Computed values

[LAK on r2SCAN geometries] amorphous phase of In-Ga-Zn-O with 1:3:6 cation stoichiometry, O atom (bonded to 2 Ga and 2 Zn; 3.23 Å from the defect) at interstitial H (charge +1; as a hydroxyl; nearest metals Zn at 2.4 Å, Zn at 2.5 Å, Zn at 2.7 Å, Ga at 2.9 Å and In at 2.9 Å) (remark: such values missed their lab check; a learned potential made the glass): ¹⁷O NMR quadrupolar coupling parameter C_Q = 2.58 MHz
[scalar-relativistic Hartree-Fock] isolated neutral Al–Rb atom pair, lowest electronic state found, relative to the separated-atom limit (remark: not checked against measurements): potential energy of interaction with the atoms 1.1 Å apart = 76.44 eV, potential energy of interaction with the atoms 1.2 Å apart = 54.12 eV, potential energy of interaction with the atoms 1.3 Å apart = 38.26 eV, potential energy of interaction with the atoms 1.4 Å apart = 27.17 eV, potential energy of interaction with the atoms 1.5 Å apart = 19.49 eV, potential energy of interaction with the atoms 1.6 Å apart = 14.18 eV
[r²SCAN] Al [Fm-3m], Fe substituting for Al at the (111) coherent twin boundary: nearest-neighbour distance of Fe at the site closest to the fault plane = 2.752 Å, distance between Fe and its closest neighboring atom, far from the fault = 2.747 Å, relaxation volume Ω_rel in the bulk-like region distant from the fault = -7.3 Å^3
[r²SCAN] ordered Hf0.5Zr0.5O2 [Pc], (Al_Zr + H_i) complex, polar orthorhombic phase, Hf and Zr in alternate (001) planes, charge 0, C1 symmetry, local vibrational mode: the 2nd highest of 2 found about its light atoms, a bend or wag of H across its bond to O (remark: further local modes may be missing): wave number within the harmonic approximation = 1105 cm-1, harmonic frequency with the defect's H replaced by D = 814 cm-1, ω_harm (¹⁶O→¹⁸O, one O at 0.98 Å from defect H) = 1103 cm-1
[rev-vdW-DF2] PF3 adsorbed on Rh(111) precovered with 5.1 P per nm², 1.57 nm² cell (remark: the surface itself rearranges): sum of net atomic Bader charges over the adsorbate = 0.05 e, change in work function due to adsorption = 0.05 eV, largest harmonic frequency of the adsorbed species = 815 cm-1
[PBEsol] clean Ru(0001) surface, band of the wag of CH2 bonded to C and three Ru (mixed with the twist of CH2 bonded to C and three Ru; antisymmetric deformation of CH3 bonded to C; one mode per cell) at the reacting site before the step Et* + H* → C2H6 (earlier: C2H6 dissociates at a bond to H), 1.0 nm² per periodic cell (remark: not checked against measurements): I_IR per cell (E ⊥ surface) = 0.2 km/mol
[RPBE on r2SCAN geometries] Mo2N [I41/amd], silicon diffusion by exchange with a vacancy, Mo-site substitutional–vacancy pair, vacancy also on the Mo site (remark: not checked against measurements; the host's order may not be its lowest; the perfect host can distort, which makes this less sure; the ideal crystal is unstable in this method; may not be converged with the cell's size): binding energy of the solute–vacancy pair (positive values mean binding) = 0.02 eV
[r²SCAN] InGaZnO4 [P2/m], Cr on Ga's site, with its cations ordered, in its lowest form at each charge (remark: the supercell may bias an open shell's anisotropy; not checked against measurements): ∂E^f/∂ε_biax, (001) plane, tensile ε > 0, q = +1, E_F = VBM = 59 meV/%, dE_f/dε (uniaxial stress ∥ [100], tensile ε > 0, q = +1, E_F = E_VBM) = 10 meV/%
[r2SCAN+rVV10//rev-vdW-DF2] AlBr3 surface species on an Al3Ti(110) slab with aluminum termination (remark: the same calculation in rev-vdW-DF2 missed its lab check on binding energies): adsorption Gibbs free energy ΔG_ads(T, p) at T = 200 °C and p = 10 Pa, harmonic approximation = -0.97 eV, adsorption Gibbs free energy ΔG_ads(T, p) at T = 300 °C and p = 10 Pa, harmonic approximation = -0.71 eV, adsorption Gibbs free energy ΔG_ads(T, p) at T = 400 °C and p = 10 Pa, harmonic approximation = -0.46 eV
[B2GP-PLYP-D3(BJ)//ωB97X-D3(BJ)] gaseous SiH2ClBr, name: bromochlorosilane: IP_vert = 11.08 eV, adiabatic ionization energy (AIE) = 10.66 eV
[HSE06-D3(BJ)//r2SCAN+rVV10] amorphous Al2O3 with 7.2 OH per nm², reaction C6H4N3* + H2 → benzotriazole + H* at a full inhibitor layer of benzotriazole (bound by benzotriazole + OH* → C6H4N3* + H2O; 3.6 per nm²), 1.11 nm² cell (remark: r2SCAN+rVV10 missed its lab check on layers' densities and losses; includes a surface proton's move; one patch of a glass that a learned potential made; other bonds change too; the slab has a lower form): activation barrier relative to the adsorbed state = 1.58 eV
[r2SCAN+rVV10] isolated manganese atom on a free-standing hexagonal BN monolayer with a single boron vacancy (remark: this method missed its lab check): binding energy at the global-minimum site with respect to the free atom, positive if bound = 8.11 eV, transition-state energy for penetration relative to the free atom = -7.45 eV, energy change on moving one Mn atom from the bulk to its most stable site = -4.65 eV, transition-state energy for passing through the sheet, relative to bulk Mn = -3.99 eV, most favourable site energy, adatom on the perfect sheet taken as zero = -7.94 eV, energy difference between the penetration transition state and an adatom on the pristine sheet, positive if the transition state is higher = -7.28 eV
[HSE06 ΔSCF on r2SCAN+rVV10 geometries] hydroxyl-covered wurtzite-type ZnO(0001) bearing 5.6 bridge-bonded OH groups per square nanometer, C atom (in C2H3O2; bonded to 3 H and C) of reacted acetic acid (split into C2H3O2 (on Zn) and H (on O)), coverage 0.92 × 10¹⁴ cm⁻² (remark: the slab has an unscreened polarization field; the slab's own field lowers the top's lines by roughly 0.2 eV against the substrate's; other products may be lower): C 1s binding energy (referenced to the vacuum level of the adsorbate-free surface, calibrated to one measured line) = 289.09 eV
[PBE0-D3(BJ)//ωB97X-D3(BJ)] gaseous TiCl3⁻, triplet, anion of: titanium trichloride (remark: the singlet is spin-contaminated, so the true gap is probably about twice this): electronic energy difference (singlet minus triplet) = 0.29 eV
[PBEsol] SrTiO3 (perovskite, 4 f.u.) with 1 Al-for-Ti and 1 Ta-for-Ti substitutions, stress-free P4/m structure, most stable ordering found, pseudocubic frame with a ≤ b ≤ c (remark: the same calculation in PBEsol on the r2SCAN+rVV10 structure missed its lab check): high-frequency dielectric constant along a = 5.28, clamped-ion permittivity along the b axis = 5.28, ε_∞ (E ∥ c) = 5.42
[r²SCAN] Ru2Al3 [I4/mmm], chlorine trapped by the aluminum vacancy, most favorable of the nonequivalent Al sites, Cl surrounded by 4 Ru and 5 Al atoms: Bader charge on Cl = -0.69 e, Cl Bader volume = 14.2 Å^3
[PBE0-D3(BJ)//ωB97X-D3(BJ)] intermediate in the gas-phase ligand-exchange reaction MoO2F2 + Al(CH3)2Cl → MoO2ClF + Al(CH3)2F, spin multiplicity 1, containing both the breaking and the forming bonds (remark: not checked against measurements): ΔH_298 with respect to the isolated reactants = -94.8 kJ mol⁻¹
[r2SCAN+rVV10] SiO2(101) surface (α-cristobalite) bearing 4.9 OH/nm² as single silanols, reaction Hf-O-H* + AlMe3 → Hf-O-AlMe2* + CH4 (next cycle's ligand exchange; following O-H* + HfCl4 → O-HfCl3* + HCl and then O-HfCl3* + H2O → O-HfCl2(OH)* + HCl and then O-HfCl2(OH)* + H2O → O-HfCl(OH)2* + HCl and then O-HfCl(OH)2* + H2O → O-Hf(OH)3* + HCl; the grafted Hf is bonded to one O and one OH of the surface), in-plane supercell area 1.63 nm²: d(Al-O) of the new bond, product = 1.76 Å
[PBEsol] CoSi2, open step along [11-2] on the (111) surface, fluorite structure, unreconstructed, terrace ending in a whole Si-Co-Si layer, one layer high, from the vicinal (132) surface with terraces 7.5 Å wide, third lowest-energy edge termination in PBEsol at midway chemical potentials, whose least coordinated atom is Co with 4 neighbours, with 1 fewer Si atom per period than the crystal and its terraces would have, mean over the Si atoms with 9 neighbours within 2.76 Å: atomic shift from the bulk-truncated position perpendicular to the vicinal plane (positive toward the vacuum) = -0.04 Å, average change from bulk in the lengths of bonds to neighboring atoms = -1.1 %
[rev-vdW-DF2] m-Nb12O29 (remark: not checked against measurements; has imaginary modes; open d shells are described poorly without a U): Gibbs formation energy at 200 °C under 1 bar O2, from solid Nb, harmonic phonons = -2.462 eV per atom, Gibbs formation energy at 300 °C under 1 bar O2, from solid Nb, harmonic phonons = -2.398 eV per atom, Gibbs formation energy at 400 °C under 1 bar O2, from solid Nb, harmonic phonons = -2.335 eV per atom
[binary-encounter-Bethe (BEB) theory on Hartree-Fock orbitals with an ωB97M-V threshold] gaseous SiHMe(OEt), name: ethoxohydrido(methyl)silicon (remark: not checked against measurements): maximum total electron-impact ionization cross section = 13.2 Å², electron impact energy at maximum σ_ion = 74 eV
[transition-state theory on rev-vdW-DF2//r2SCAN+rVV10] otherwise clean Si(001)-2×1, reaction AsH* → As* + H* (decomposition of an adsorbed fragment; the group's H moves to a surface Si atom that is two bonds from its site) bridging the two atoms of one dimer (Si and Si), 2.36 nm² cell (remark: r2SCAN+rVV10 missed its lab check on barriers; a spin crossing wasn't calculated; the path was followed in a higher electronic state): log10(k/s⁻¹) at 400 °C = 7.9, log10(k/s⁻¹) at 600 °C = 9.0, log10(k/s⁻¹) at 800 °C = 9.7, log10(k/s⁻¹) at 1000 °C = 10.2
[HISS] one F atom replacing one O atom in amorphous Ga-Zn oxide (Ga:Zn atomic ratio 5:1), O site originally coordinated by two Ga at 1.80 and 1.83 Å and one Zn at 2.03 Å (remark: a learned potential made the glass; not checked against measurements; one site in one model; the ion has left its site, so it's more like an interstitial near a neutral vacancy): (+/-) defect level below the bottom of the conduction band = 0.23 eV
[r²SCAN] calcium interstitial in amorphous SiBCN with 8% hydrogen, in the +2 charge state, mean over the most stable site of each cell (remark: this method missed its lab check; the glass is a bond-switching model; the guest binds to a flaw of the glass in some cells): nearest-neighbor distance of Ca = 2.33 Å